{"formula": "CuAl2", "sg": "#140", "case": "diffusion of interstitial H", "xc": "RPBE on rescaled r2SCAN geometries", "remark": "not checked against measurements; in at least one functional the barrier is too small to resolve", "activation energy for migration along [001] neglecting zero-point energy [eV]": 0.09, "E_m along [001] (incl. r2SCAN ZPE) [eV]": 0.04}
{"formula": "MoP", "sg": "#187", "case": "diffusion of interstitial H", "xc": "PBEsol on rescaled r2SCAN geometries", "remark": "not checked against measurements", "activation energy for migration along [001] neglecting zero-point energy [eV]": 1.28, "E_m along [001] (incl. r2SCAN ZPE) [eV]": 1.20}